With r2SCAN+rVV10, we obtain for Cs2HgTe2 in I4/mmm a closest Hg–Te contact distance of 2.60 Å and a closest Cs–Te contact distance of 3.77 Å.
With r²SCAN, we obtain for Na6ZrO5 in I4mm an atomic volume of 13.2 Å^3/atom.
With r2SCAN+rVV10, we obtain for Ag2GeTeS2 in Imm2 an electron effective mass m* of 0.13 m_0.
Calculations on La2Mg3Ag2 in C2/m with r²SCAN yield a mean atoms-in-molecules (AIM) basin volume for La of 27.3 Å^3, a mean atoms-in-molecules (AIM) basin volume for Mg of 18.6 Å^3 and a mean atoms-in-molecules (AIM) basin volume for Ag of 37.0 Å^3.
Calculations on Rb3Tl2AgCl6 in C2/m with r2SCAN+rVV10 yield a density of states effective mass for electrons of 0.69 m_0, an effective density of states at the conduction band edge at 300 K of 1.4e+19 per cm³, an energy of the next conduction band above the lowest one of 1.08 eV, a mh* of 27 m_0, an effective hole mass for density of states calculations of 19 m_0 and a Nv at 300 K of 2e+21 per cm³.
Calculations on Pr5Ta2O12 in C2/m with r2SCAN shifted to the HSE06 gap (remark: 4f levels left out) yield a computed energy difference ΔE (absorption onset minus band gap) of 0.02 eV, a direct absorption onset at α = 10 μm⁻¹ of 1.69 eV, a direct contribution to the absorption coefficient at 589 nm of 0.00 per μm and an ideal solar cell efficiency for a 0.5 μm thick absorber with direct absorption only of 16.0 %.
With r²SCAN, we obtain for CaCu6Ge2 in P4/mmm an interband part of Im ε(ω) at a photon energy of 0.5 eV of 41, an interband part of Im ε(ω) at a photon energy of 0.75 eV of 52, an interband part of Im ε(ω) at a photon energy of 1 eV of 37, an interband part of Im ε(ω) at a photon energy of 1.25 eV of 27, an interband part of Im ε(ω) at a photon energy of 1.5 eV of 17 and an interband part of Im ε(ω) at a photon energy of 2 eV of 14.
Calculations on Hf6CuSb2 in P-62m with r²SCAN yield a Hf 5d partial density of states at the Fermi level per eV per Hf atom of 0.84, a Cu 3d partial density of states at the Fermi level per eV per Cu atom of 0.24, a Sb 5s partial density of states at the Fermi level per eV per Sb atom of 0.010 and a Sb 5p partial density of states at the Fermi level per eV per Sb atom of 0.065.
With r2SCAN+rVV10, we obtain for TaNb5Te12 in C2/m an average QTAIM charge of Ta of 1.32 e, an average QTAIM charge of Nb of 1.22 e and an average QTAIM charge of Te of -0.62 e.
Calculations on SrMg2Ir2B in P4/mmm with r²SCAN yield a small-sphere absorption in water over the 400–700 nm range of 16 μm²/μm³ and a small-sphere absorption in water over the 700–1350 nm range of 9.5 μm²/μm³.
With r2SCAN+rVV10, we obtain for Ti2VTe6 in C2/m a Te 5p PDOS per atom integrated over occupied states of 4.3 and a mean energy of the filled tellurium 5p states measured from the Fermi level of -2.67 eV.
With r²SCAN, we obtain for DyPd2Ge2 in I4/mmm an energy width ΔE of the hyperbolic window of 0.00 eV and an average interband ε₂ between 800 and 2500 nm of 25.